Calculated properties

Formula	Space group	System	Functional	Remark	Result
Nb6Mn4AgPd	I4/mmm	-	WC	doubtful: it includes the strain energy of another functional's geometry	energy of mixing from Nb3Mn2Pd and Nb3Mn2Ag in the P4/mmm structure 3.602 meV/atom
Nb4Rh4Bi3Sb	P-43m, cubic	-	r²SCAN+rVV10	-	net magnetic moment 0.33 μB per atom
PtAuBi3	P2_1/m, monoclinic	-	PET-OMat-S (machine-learned potential)	-	shear modulus (Hill average) 9.82 GPa; Young's modulus (Hill average) 27.44 GPa; Poisson's ratio (Hill average) 0.397; longitudinal speed of sound in a polycrystal 2.142 km/s; transverse speed of sound in a polycrystal 0.886 km/s; elastic Debye temperature 99.43 K
CuInGeS4	I-4, tetragonal	-	DD-RSH-CAM	-	calculated smallest direct gap 2.896 eV
wurtzite-derived Mg2PN3	-	ε_biax = -1% in the (100) plane	GGA-PBEsol	-	lowest optical phonon at the zone centre (negative if imaginary) 237.3 cm⁻¹; mean lattice thermal conductivity at 300 K 25.90 W/(m K); mean lattice thermal conductivity at 300 K with a single isotope of each element 26.55 W/(m K)
YSc2InN4	Pmm2, orthorhombic	ε_biax = +2% in the (010) plane	optPBE-vdW	-	volume 13.2 Å³ per atom
Ti3MoSi2	P-3m1, trigonal	in the unit cell of Ti3MoAl2	GGA-PBEsol	-	resistivity from phonons at 300 K (in the basal plane) 103.4 μΩ cm; resistivity from phonons at 300 K (along c) 69.01 μΩ cm; electron-phonon coupling constant λ 0.763; electrons' mean free path at 300 K 1.718 nm
Rb2ZrBr5I	I4mm	-	r²SCAN	-	calculated band gap 2.62 eV
AsFCl2	Cm	at 3 GPa	SevenNet-0+D3(BJ) (machine-learned potential)	-	lowest optical phonon at the zone centre (negative if imaginary) 67.10 cm⁻¹
InBiTe2	R3m, rhombohedral	-	GGA-PBEsol	-	shear modulus (Hill average) 15.44 GPa; Young's modulus (Hill average) 39.80 GPa; elastic constant C11 45.52 GPa; elastic constant C12 19.63 GPa; elastic constant C13 24.00 GPa; elastic constant C33 60.14 GPa
Mg2EuAs2	P-3m1, trigonal	-	HSE	-	net magnetic moment 1.40 μB per atom
TiNb	Fd-3m	-	TM	-	volume 17.4 Å³ per atom
CaMgO2	Pmmn, orthorhombic	ε_biax = +2.4% in the (001) plane	GGA-PBEsol	-	energy relative to the unstrained cell 11.16 meV/atom; mean in-plane stress, positive in tension 6.267 GPa
Pb2Ge3Si3	Pm, monoclinic	-	r²SCAN	-	density of states within about 0.4 eV of the Fermi level 0.091 states/eV per atom; highest zone-centre vibration of the computed cell 389.5 cm⁻¹
KS	P-6m2, hexagonal	-	HSE	-	calculated band gap 2.51 eV
Mg4GeSe5	I4/m, tetragonal	ε_biax = +1.5% in the (001) plane	r²SCAN	doubtful: two programs disagree under PBEsol	mean electronic relative permittivity 9.619; long-wavelength refractive index (mean over directions) 3.102